1. InAl₂GaBP₅ (space group Cm): PBEsol formation energy referenced to the R3m phases of InGa₃BP₅ and InAl₃BP₅ 2.992 meV/atom
2. In₂AlGa₅B₂P₁₀ (space group Cm): HSE06 (remark: doubtful: it includes the strain energy of another functional's geometry) formation energy referenced to the R3m phases of InGa₃BP₅ and InAl₃BP₅ 0.605 meV/atom
3. In₂Al₅GaB₂P₁₀ (space group Cm): PBEsol formation energy referenced to the R3m phases of InGa₃BP₅ and InAl₃BP₅ 0.430 meV/atom